Simulation summary

* non-crystalline InGaZnO₄, O atom (of a hydroxyl; neighbours Ga at 2.00 Å (which has 5 O), Zn at 2.04 Å (5 O), In at 2.31 Å (5 O); H at 0.972 Å; 0.97 Å from the defect) at interstitial H (charge -1; as a hydroxyl; nearest metals Ga at 2.3 Å, Ga at 2.4 Å, Zn at 2.4 Å, In at 2.6 Å and Zn at 2.7 Å): r2SCAN ΔSCF (remark: a learned potential made the glass; it may ionize in a larger cell; metals trap two of the electrons, and in HSE06 such forms are almost never as stable as charge +1; includes a lasting rearrangement of the glass; without the cell's charged background, about 0.2 eV higher per unit of positive charge) core-level O 1s binding-energy shift (relative to its element's mean in the defect-free film) 0.84 eV